Computed values

Within DFT (r2SCAN), Sc11Cu4Al9 (space group Cmmm) is found to have a Sc 3d partial density of states at the Fermi level per eV per Sc atom of 0.86, a Cu 3d partial density of states at the Fermi level per eV per Cu atom of 0.11 and an Al 3p partial density of states at the Fermi level per eV per Al atom of 0.25. orthorhombic YPdSi$_2$ (space group No. 63) was studied in DFT (r2SCAN), where its n(Y 4d) per atom summed over filled states equals 2.1, its Y 4d-band center vs. E$_F$ (occupied states) equals -2.68 eV, its n(Pd 4d) per atom summed over filled states equals 9.2, its Pd 4d-band center vs. E$_F$ (occupied states) equals -4.60 eV, its n(Si 3p) per atom summed over filled states equals 2.9 and its Si 3p-band center vs. E$_F$ (occupied states) equals -3.76 eV.